Simulation summary

* WTi3Si4 (Pmm2, #25), ε_[001] = -3%, uniaxial: DFT-PBE DOS within ~0.2 eV of EF 0.503 states/eV per atom, strain energy Es 5.180 meV/atom, uniaxial stress (tension positive) -3.549 GPa
* Ga3AlO6 (Cm), -1.6% biaxial strain in the (001) plane: GFN1-xTB (tight binding) strain energy Es 4.453 meV/atom, average in-plane stress (tensile positive) -4.090 GPa
* La2PtO4 (I4/mmm), on the lattice of La2CuO4: DFT-PBEsol (remark: doubtful) DOS within ~0.2 eV of EF 0.229 states/eV per atom
* ZrNb2MoN4 (Cm, #8), +1% isotropic strain within the (100) plane: PET-OMat-S (machine-learned potential) strain energy Es 3.257 meV/atom, average in-plane stress (tensile positive) 4.377 GPa